We ran r2SCAN on InN2PZr4 (#187) and found that its real part of the dielectric function at 633 nm is 1.7 and its ε″(633 nm) is 21.

We ran r2SCAN on Ag2BaLa (#123) and found that its real part of the dielectric function at 633 nm is -0.09 and its ε″(633 nm) is 11.

We ran r2SCAN on Al2Fe3Si (#194) and found that its real part of the dielectric function at 633 nm is 6.1 and its ε″(633 nm) is 23.

We ran r2SCAN on Au2Sb3 (R-3m) and found that its real part of the dielectric function at 633 nm is -35 and its ε″(633 nm) is 28.

We ran r2SCAN on C14 Be2W and found that its real part of the dielectric function at 633 nm is 3.9 and its ε″(633 nm) is 29.

We ran r2SCAN on ErMnNi4 (#216) and found that its real part of the dielectric function at 633 nm is -13 and its ε″(633 nm) is 23.

We ran r2SCAN on Co4Ge4Sn2Y (#121) and found that its real part of the dielectric function at 633 nm is 18 and its ε″(633 nm) is 24.

We ran r2SCAN on AuCu5Zn4 (#123) and found that its real part of the dielectric function at 633 nm is -17 and its ε″(633 nm) is 3.6.

We ran r2SCAN on Ca3Cu2Si4Zn2 (#71) and found that its real part of the dielectric function at 633 nm is 6.7 and its ε″(633 nm) is 15.

When Al2TaTi3 (#164) is calculated with r2SCAN, the real part of the dielectric function at 633 nm is 3.9 and the ε″(633 nm) is 25.

When Ge5Ir3Nd2 (#72) is calculated with r2SCAN, the real part of the dielectric function at 633 nm is 6.2 and the ε″(633 nm) is 15.

We ran r²SCAN+rVV10 on Ba2BiPd6Sb (#12) and found that its real part of the dielectric function at 633 nm is -0.46 and its ε″(633 nm) is 15.